DFT results

Hf3TiO8 in Pm, La substituting for Hf (site 3 of 3), 1 in 12 / hybrid DFT (HSE06) / calculated largest gap near EF 2.290 eV / calculated occupied-unoccupied gap 2.012 eV / net magnetic moment of the simulation cell (spin only) 1 Bohr magnetons / highest spin magnetic moment among all atomic sites 0.552 Bohr magnetons
Ba2Sr2SnS5 in Cm / PET-OMat-S (machine-learned potential) (remark: doubtful: the cell and its end members may not have kept one structure) / ΔH_mix relative to Sr4SnS5 (I4/m) and Ba4SnS5 (I4/m) 10.89 meV per atom
Hf6InN in R-3 / optB88-vdW / average DOS within approximately ±0.2 eV of the Fermi level 0.806 states/eV per atom
CoFeHfSi2(100) surface in I-4m2, 5.6 Å slab / DFT (r2SCAN) / work function 4.7 eV
GaSbTe3 in P21/m, ultrathin sheet, 1-layer slab / r2SCAN+D3(BJ) / E_f -0.2 eV atom⁻¹
IrSrZn2 in P63/mmc, Li atom occupying a Zn lattice site (LiZn), site fraction 1/16 / HSE12s (remark: doubtful: this method may have relaxed the cell to another structure than the given one) / average DOS within approximately ±0.4 eV of the Fermi level 0.419 states/eV per atom
Ge3PdPt7Si5 in Pm, neutral Si vacancy (VSi) (site 4 of 5), supercell size: 32 atoms / DFT (PBEsol) / average DOS within approximately ±0.4 eV of the Fermi level 0.236 states/eV per atom
BiSb2ScSe6, ultrathin sheet / DFT (r2SCAN) (remark: doubtful) / ionization energy 5.5 eV
GaHfIr2 in Fmmm / DFT (PBEsol) / incompressibility 239 GPa
AgBi3Br2O4(110) surface in Amm2, 7.8 Å slab / hybrid DFT (HSE06) / calculated direct gap Eg,dir 2.867 eV
BiLaTeY(11-20) surface in R3m, 6.7 Å slab / DFT (PBEsol) / surface energy per unit area 0.9 J/m²
Mg2ZnSi, (010) film, about 8 Å thick (on the ordered crystal's own axes), with Al for the outermost Mg / DFT (r2SCAN) / work function 4.2 eV
GaRu2Sc4Zn in R-3m, Sn atom occupying a Zn lattice site (SnZn), site fraction 1/4 / SG4 (remark: doubtful: it includes the strain energy of another functional's geometry) / ΔE_sub -0.5 eV
O9SnSr3Ti2 in P-3m1, neutral Sr vacancy (VSr) (site 2 of 2), supercell size: 30 atoms / DFT (LDA) (remark: doubtful: the moment doesn't fit the electron count, so bands are partly filled on this k-mesh) / net magnetic moment of the simulation cell (spin only) 0.782 Bohr magnetons / highest spin magnetic moment among all atomic sites 0.086 Bohr magnetons
PbSeSnTe in Pmm2 / hybrid DFT (HSE06) / calculated occupied-unoccupied gap 0.124 eV
W2V2S5Se3 in P3m1, neutral V vacancy (next to 6 S), 36-atom cell, from the pure elements / HSE06+D3(BJ) (remark: doubtful: it includes the strain energy of another functional's geometry) / defect formation energy 6.5 eV
Ba2CaGe3La3Sn3 in C2 / HSE03 (remark: doubtful: it includes the strain energy of another functional's geometry) / ΔH_mix relative to CaLaGeSn (Amm2) and BaLaGeSn (Amm2) 14.34 meV per atom
Mn3Nb2Ta(110) surface in P4/mmm, 4.3 Å slab / PET-OMat-S (machine-learned potential) / surface energy per unit area 2.3 J/m²
ordered In0.5Ga0.5P in R3m, neutral P antisite on the In site (PIn) (site 1 of 4), supercell size: 48 atoms / DFT (r2SCAN) / mean outward relaxation of the nearest neighbours around the defect -0.079 Å / maximum host-atom displacement 0.195 Å
Ba3RuSb2O6 in P-3m1 / DFT (r2SCAN) / E_f -1.9 eV atom⁻¹
Ni7Zr2(001) surface in C2/m, 11.9 Å slab / hybrid DFT (HSE06) (remark: doubtful: it includes the strain energy of another functional's geometry) / surface energy per unit area 2.3 J/m²
BLaPd4 in P6/mmm, neutral Pd antisite on the La site (PdLa) (6-fold site), supercell size: 36 atoms / hybrid DFT (HSE06) / average DOS within approximately ±0.4 eV of the Fermi level 0.283 states/eV per atom
Co3Pt5 in P4/mmm, (110) surface, 3.8 Å film / BEEF-vdW / net magnetic moment μ 1.1 Bohr magnetons per atom
Ir2Cu2S3O3 in Cm / SevenNet-l3i5 (machine-learned potential) / E_f -0.3 eV atom⁻¹
PtNiS4 in P2/m, sheet, 2 layers / r2SCAN+D3(BJ) / ionization energy 5.8 eV
Au6PdSn in P-6m2, Pb atom occupying a Sn lattice site (PbSn), site fraction 1/6 / DFT (r2SCAN) / unit cell dimension a 5.838 Å / length of lattice vector c 4.845 Å / average distance from the dopant site to its 12 nearest neighbors 2.985 Å / relative change in volume per atom 0.581 %
Ag2S6TeV3 in P-62m, Zn atom occupying an Ag lattice site (Zn_Ag), site fraction 1/6 / DFT (PBEsol) / average DOS within approximately ±0.4 eV of the Fermi level 0.335 states/eV per atom
Nb4W3 in P1 / BEEF-vdW / average DOS within approximately ±0.4 eV of the Fermi level 0.827 states/eV per atom
AlPdY4Zn2 in R-3m / HSEsol / average DOS within approximately ±0.2 eV of the Fermi level 0.499 states/eV per atom
TaRu3Al2 in P4/mmm / PBEsol+DMFT / calculated electronic band gap 0.0 eV
Au6CaLa5(001) surface in Immm, 15.7 Å slab / optB88-vdW (remark: doubtful) / average DOS within approximately ±0.2 eV of the Fermi level 0.771 states/eV per atom
Ni3Sn in I4/mmm, (100) surface, 3.8 Å film / DFT (LDA) / work function 4.8 eV